First-principles data

compound  space group  system  method  remark  result
Na2Mn(SO4)2  C2/c  (11-1) surface, ending in half a plane of O over MnO3  r2SCAN+U  -  perpendicular relaxation of the outermost oxygen atoms away from the slab's central plane -0.12 Å
monoclinic Y2Al3Si2(11-2) surface  C2/m  terminated by Si over Y2Al3  DFT-r2SCAN  -  γ_surf 1.10 J m⁻²
Zn0.25Ni0.75WO4  P2/c  configurationally random alloy  r2SCAN+U  -  alloy formation energy relative to the end members 0.5 meV atom⁻¹; regular solution parameter Ω 0.016 eV per shared site; net spin magnetic moment per atom 0.00 Bohr magnetons per atom; theoretical density 7.91 g/cm^3; excess volume relative to Vegard's law 0.0 %
orthorhombic Ag2BiSbS4  Imma  S-site vacancy, site 8h at 0 0.0 0.75, in the growth that favours it most  r2SCAN with HSE06 band edges  further charges may be stable; By its imaginary polar vibration the perfect crystal would distort at 0 K, and these numbers are for the undistorted form  formation energy E_f of the defect with charge +2 for a Fermi level at the top of the valence band -0.14 eV; formation energy E_f of the defect with charge +1 for a Fermi level at the top of the valence band 0.62 eV; formation energy E_f of the defect with charge 0 for a Fermi level at the top of the valence band 0.69 eV
orthorhombic C7H6NNaO3S2(001) surface  P212121  terminated by H over CH  r2SCAN+rVV10  -  cleavage energy 12.8 meV/Å^2; scalar surface stress ½ Tr f (positive if tensile) 0.1 N/m
hexagonal Sr3Ta6Si4O26  P-62m  Ta-site vacancy  r2SCAN with HSE06 band edges  further charges may be stable  unpaired electron count at charge +3 2; unpaired electron count at charge +2 1; unpaired electron count at charge 0 1; unpaired electron count at charge -5 0.00
Zr2Te  C2/m  (100) surface, ending in Te over Zr  r2SCAN+rVV10  -  γ_surf 1.04 J m⁻²
FePd2  I4/mmm  dilute Ta solute  DFT-r2SCAN  it replaces Fe; with a chemical potential of -0.19 eV for the replaced atom  enthalpy of solution from the pure element -0.90 eV
triclinic CaVO3(010) surface  P-1  terminated by O over Ca  r2SCAN+U  -  γ_surf 0.98 J m⁻²
monoclinic Be2Sn2As3P  C2  Sn-site vacancy, in the growth that favours it most  r2SCAN with HSE06 band edges  -  formation energy E_f of the defect with charge +2 for a Fermi level at the top of the valence band 2.07 eV; formation energy E_f of the defect with charge +1 for a Fermi level at the top of the valence band 1.93 eV; formation energy E_f of the defect with charge 0 for a Fermi level at the top of the valence band 2.06 eV; formation energy E_f of the defect with charge -2 for a Fermi level at the top of the valence band 5.08 eV; formation energy E_f of the defect with charge -3 for a Fermi level at the top of the valence band 6.32 eV; formation energy E_f of the defect with charge -4 for a Fermi level at the top of the valence band 7.79 eV
tetragonal HgCd3Te4(100) surface  P-4m2  terminated by Cd2Te2 over HgCdTe2, from the bulk band edges  r2SCAN+rVV10  -  ionisation energy 5.36 eV
monoclinic RhSbP  P21/c  Rh-site vacancy, in the growth that favours it most  r2SCAN with HSE06 band edges  further charges may be stable  formation energy E_f of the defect with charge +1 for a Fermi level at the top of the valence band 3.80 eV; formation energy E_f of the defect with charge 0 for a Fermi level at the top of the valence band 3.79 eV; formation energy E_f of the defect with charge -1 for a Fermi level at the top of the valence band 4.16 eV; formation energy E_f of the defect with charge -3 for a Fermi level at the top of the valence band 5.64 eV